Formula, Case, Theory, Remark, Result
4-layer MoS2 with AbA CaC AcA CbC stacking, "bottom-up stacking notation, uppercase anions", LDA, not checked against measurements, calculated bandgap energy 0.86 eV
wurtzite GaN doped with Ca on 6.25% of cation sites and charge-compensated by vacancies on 2.08% of the N sites, "zero stress, one Ga45Ca3N47 special quasirandom structure (SQS)", LDA, the same calculation in HSE06 missed its lab check, calculated bandgap energy (counting any defect levels) 0.97 eV
"ZrO2:Ti (Pca2₁, Ti on 6.25% of cation sites)", "(111) film, equibiaxial strain 0%, one SQS realization, cell contents Zr30Ti2O64", r2SCAN, not checked against measurements, calculated bandgap energy (counting any defect levels) 3.44 eV
"P42/nmc tetragonal HfO2, Sr on 3.12% of cation sites, compensating O vacancies on 1.56% of O sites", "coherent with the (111) plane of the polar phase at +2% biaxial strain, in its own most stable orientation, one SQS supercell (Hf31SrO63)", r²SCAN+rVV10, "not checked against measurements; the tetragonal cell is distorted, and is tetragonal only on average", calculated bandgap energy (counting any defect levels) 4.70 eV
tetragonal (P42/nmc) Hf0.75Zr0.25O2 with uncompensated vacancies on 1.56% of the O sites, "stress-free, one quasi-random Hf24Zr8O63 cell", HSE06, not checked against measurements, calculated bandgap energy (counting any defect levels) 2.33 eV
wurtzite Al0.67Sc0.33N doped with Mg on 6.25% of cation sites and charge-compensated by vacancies on 2.08% of the N sites, "zero stress, one Al29Sc16Mg3N47 special quasirandom structure (SQS)", HSE06 on r²SCAN+rVV10 geometries, this method missed its lab check, calculated bandgap energy (counting any defect levels) 2.49 eV
anatase TiO2 co-doped with 1 Zn substituting for Ti and 2 interstitial H per 8 formula units, "most stable configuration found, fully relaxed cell, P1 symmetry", DD-PBE0 on r²SCAN+rVV10 geometries, not checked against measurements, calculated bandgap energy 3.49 eV
SrTiO3 perovskite, "I4cm film in (001) orientation, strained -2% along both in-plane directions", HSE06 on r²SCAN+rVV10 geometries, not checked against measurements, calculated bandgap energy 3.70 eV
"AlN with the flat-layer hexagonal structure, held unbuckled", "epitaxial constraint: wurtzite-phase (0001), biaxial strain -1%", LDA, the same calculation in HSE06 missed its lab check, calculated bandgap energy 3.99 eV
polar orthorhombic (Pca21) Hf0.5Zr0.5O2, "(111) film, equibiaxial strain +1%, one SQS realization, cell contents Hf16Zr16O64", PBEsol, not checked against measurements, calculated bandgap energy 4.01 eV
wurtzite MgO with 5 Be for Mg in 16 formula units, "most stable configuration found, fully relaxed cell, P1 symmetry", HSE06 on r²SCAN+rVV10 geometries, not checked against measurements; the wurtzite cell's phonons weren't tested, calculated bandgap energy 5.53 eV
bulk polar (Pca21) Hf0.5Zr0.5O2, "ordered alloy, at -2% biaxial strain in its (111) plane", r²SCAN+rVV10, not checked against measurements, calculated bandgap energy 4.62 eV
wurtzite GaN containing 33.3 at.% indium relative to total cations, "(0001) film, equibiaxial strain +2%, one SQS realization (Ga32In16N48), lowest unconstrained path found for polarization switching in 48 f.u.", HSE06 on r²SCAN+rVV10 geometries, -, calculated bandgap energy (at the transition state) 1.85 eV
"Hf0.5Zr0.5O2 in the monoclinic P21/c structure with 3.12% O-site vacancies, uncompensated", "zero stress, one Hf16Zr16O62 special quasirandom structure (SQS)", LDA, not checked against measurements, calculated bandgap energy (counting any defect levels) 0.78 eV
"layered hexagonal AlN doped with 8.33 cat% B, held flat", "Al44B4N48 SQS supercell, one configuration, coherent with wurtzite (0001) at +2% biaxial strain", LDA, the same calculation in HSE06 missed its lab check, calculated bandgap energy (counting any defect levels) 3.46 eV
wurtzite GaN doped with Ca on 12.5% of cation sites and charge-compensated by vacancies on 4.17% of the N sites, "zero stress, one Ga42Ca6N46 SQS supercell, best unconstrained minimum-energy path found for switching 48 f.u.", HSE06 on r²SCAN+rVV10 geometries, -, calculated bandgap energy (at the transition state) 1.25 eV